process H2O2 + SiH(SiH3)(OSiH3)2 → H2O + SiH(OSiH3)3 in the aqueous phase, undissociated molecules at 1 mol/L in pure water, no explicit solvent; ωB97M-V/SMD//B3LYP-D4 (remark: checked against only a few measurements); Gibbs energy of reaction at 25 °C -552.4 kJ/mol; electronic energy of reaction -570.7 kJ/mol